Compound; Symmetry; Functional; D(E) averaged from about 0.2 eV below to about 0.2 eV above EF [states/eV per atom]
Rh4SnAs; R-3m, No. 166; r2SCAN+rVV10; 0.517